1. Al2NP (space group R-3m), +1.5% uniaxial strain along [1-100], other dimensions held: AM05 DOS near E_F (about ±0.2 eV) 0.202 states/eV per atom, mean Fermi speed 8.084 10⁵ m/s
2. Mn2Ni4ZnSi (space group R-3m), on the lattice of Mn2Ni4HgSi: PBEsol DOS near E_F (about ±0.2 eV) 0.657 states/eV per atom, spin polarization near the Fermi level -25.04 %, highest spin magnetic moment among all atomic sites 3.305 μ_B
3. RhCuAl4 (space group P4/mmm): r²SCAN DOS near E_F (about ±0.2 eV) 0.428 states/eV per atom
4. ZnCuS2 (space group P4/nmm), at 2 GPa: r²SCAN+SOC DOS near E_F (about ±0.2 eV) 0.358 states/eV per atom
5. Fe2GaP (space group P21): r²SCAN+rVV10 DOS near E_F (about ±0.2 eV) 0.582 states/eV per atom, spin polarization near the Fermi level -33.86 %, highest spin magnetic moment among all atomic sites 1.546 μ_B
6. NbSnS4 (space group P2/m), -2.25% uniaxial strain along [010]: optB88-vdW DOS near E_F (about ±0.2 eV) 0.408 states/eV per atom
7. PbSnGeTe4, nanosheet, -0.8% biaxial strain in its plane: PBEsol DOS near E_F (about ±0.2 eV) 0.527 states/eV per atom, elastic strain energy 0.781 meV per atom, mean in-plane 2D stress (positive = tensile) -0.678 N/m
8. PdCo3Ge2Si2 (space group Pm): PBE DOS near E_F (about ±0.2 eV) 0.422 states/eV per atom